Calculated properties

Formula & Space group & Case & Functional & Remark & Result \\
\hline
Ga2Al3As4Sb & Imm2 & - & PET-MAD-S 1.6 (machine-learned potential) & - & shear modulus (Hill average) 37.68 GPa; Young's modulus (Hill average) 94.48 GPa; Poisson's ratio (Hill average) 0.254; Vickers hardness (empirical estimate) 5.690 GPa; longitudinal speed of sound in a polycrystal 5.077 km/s; transverse speed of sound in a polycrystal 2.917 km/s \\
La2Ru2Al intermetallic & Immm & - & PBEsol & - & lowest optical phonon at the zone centre (negative if imaginary) 66.33 cm⁻¹ \\
SrLa3Zn2 intermetallic & P4/mmm & magnesium-for-zinc substitution, on 1 of 8 sublattice sites & HSE06 & - & density of states within about 0.4 eV of the Fermi level 0.876 states/eV per atom \\
TiPt2Al intermetallic & P4/mmm & (110)-oriented surface, t_film = 6.0 Å & PET-OMat-S (machine-learned potential) & - & surface energy 1.67 J/m² \\
PtAg5 intermetallic & - & (10-10)-oriented slab, approximately 13 Å in thickness, {11-20}-oriented with respect to the parent hexagonal axes & GAM & - & density of states within about 0.2 eV of the Fermi level 0.273 states/eV per atom \\
BiSbIn6S12 & Pm & - & LDA & doubtful: it includes the strain energy of another functional's geometry & formation energy -0.65 eV per atom \\
2H-barium nickelate & P6_3/mmc & molybdenum-for-nickel substitution, on 1 of 6 sublattice sites & r2SCAN & - & lattice constant a 5.703 Å; lattice constant c 4.851 Å; mean distance from the doped site to its 6 nearest neighbours 1.932 Å; change in volume per atom 3.292 % \\
(110) Cd2SSe surface & I-42d & t_film = 8.4 Å & r2SCAN & - & ionization potential 6.13 eV \\